| formula | symmetry | functional | result |
|---|---|---|---|
| CdBa₂O₃ | I4/mmm | vdW-DF-C09 | mean electron effective mass 0.37 m_e |
| V₂Mo₃ZrN₆ | P3m1 | GGA-PBEsol | density of states within about 0.4 eV of the Fermi level 0.434 states/eV per atom |